Simulation summary

crystal & symmetry & theory & result \\
\hline
Mg2SrTe3 & Pnma, no. 62 & r²SCAN+rVV10 & density 4.73 g/cm³; energy above competing phases 81 meV/atom; cohesive energy 3.47 eV/atom \\
beta-VO(PO4) & Pnma & r2SCAN & density 3.23 g/cm³; energy above competing phases -72 meV/atom; cohesive energy 5.61 eV/atom \\
Al2GaHf & P4/mmm, no. 123 & r2SCAN & density 7.53 g/cm³; cohesive energy 4.49 eV/atom; states at Fermi level 0.413 per eV per atom \\
Hf7S12Y & C2/m, no. 12 & r2SCAN & density 6.93 g/cm³; energy above competing phases 6 meV/atom; cohesive energy 6.05 eV/atom; states at Fermi level 0.41 per eV per atom \\
Na2O8P2Sn & P-3, no. 147 & r2SCAN & density 3.40 g/cm³; energy above competing phases -6 meV/atom; cohesive energy 5.00 eV/atom \\
AgO12Pd7 & P2/m, no. 10 & r2SCAN & density 7.70 g/cm³; states at Fermi level 0.11 per eV per atom \\
O17Ti9 & Cmcm, no. 63 & r2SCAN & density 3.94 g/cm³; energy above competing phases 8 meV/atom; cohesive energy 6.77 eV/atom; states at Fermi level 0.16 per eV per atom \\
Li2Mo3Se4 & R-3, no. 148 & r2SCAN & density 6.03 g/cm³; energy above competing phases 16 meV/atom; cohesive energy 4.23 eV/atom \\
N12NaNb6S6Ti3Zr6 & P-62m, no. 189 & r2SCAN & density 5.72 g/cm³; cohesive energy 6.42 eV/atom; states at Fermi level 0.213 per eV per atom \\
Cs2LaPd5As2 & Cmcm & r2SCAN & density 7.17 g/cm³; energy above competing phases -25 meV/atom; cohesive energy 3.85 eV/atom; states at Fermi level 0.23 per eV per atom \\
EuHg7S8Se8Zn8 & R3m, no. 160 & HSEsol & density 6.39 g/cm³; energy above competing phases 99 meV/atom \\
Ba8Bi4Rh3IrO20 & P1 & r²SCAN+rVV10 & density 7.90 g/cm³; energy above competing phases 56 meV/atom; cohesive energy 5.06 eV/atom \\
O7TeZn4 & F-43m, no. 216 & r2SCAN & density 5.31 g/cm³; energy above competing phases 123 meV/atom; cohesive energy 3.71 eV/atom \\
B2Se3 & Cc, no. 9 & r2SCAN & density 5.01 g/cm³; energy above competing phases 96 meV/atom; cohesive energy 4.11 eV/atom \\
CuO5Si2 & P21/c, no. 14 & r²SCAN+U+rVV10 & density 3.46 g/cm³; energy above competing phases 27 meV/atom \\
Pb2RaSe2Te & Cmcm, no. 63 & r²SCAN+rVV10 & density 7.63 g/cm³; energy above competing phases 126 meV/atom; cohesive energy 3.64 eV/atom \\